DFT results

| Compound | Space group | Functional | Remark | Heat of formation [eV per atom] |
|---|---|---|---|---|
| WN₂ | P6₃/mmc, hexagonal | DFT (PBE) | - | -0.28 |
| Hf₅As₅O₂ | C2/m, monoclinic | r2SCAN meta-GGA | doubtful: it includes the strain energy of another functional's geometry | -1.48 |